Simulation summary

monoclinic PbHg<sub>3</sub>Te<sub>4</sub> (space group Cm, #8) by rMS-RPBEl (remark: doubtful: it includes the strain energy of another functional's geometry) -> ΔE<sub>f</sub> -0.17 eV atom⁻¹
CO2 (space group Pbcn) by LDA -> ΔE relative to Pa-3 15.18 meV/atom
GaAl2Sb3 (space group P3m1), P3m1 order with 17% unlike pairs by r²SCANh -> calculated direct band gap 1.211 eV
Hf2Ir2Co2InPb (space group P-4m2) by PET-OMat-S (machine-learned potential) -> Voigt–Reuss–Hill shear modulus 49.62 GPa, aggregate Young's modulus Y (VRH) 132.9 GPa, single-crystal elastic constant C11 237.2 GPa, single-crystal elastic constant C12 103.1 GPa, single-crystal elastic constant C13 105.1 GPa, single-crystal elastic constant C33 159.2 GPa